{"compound": "W on Ru(0001)-supported pseudomorphic bilayer Mo (one adatom)", "method": "r2SCAN+rVV10", "remark": "not checked against measurements; the search for paths was incomplete; a lower route may have been missed; the adatom is partly embedded, or the surface buckles under it; the added element's arrangement is assumed", "hopping diffusion barrier in the easiest direction [eV]": 0.493, "hopping diffusion barrier in the second easiest direction [eV]": 0.505}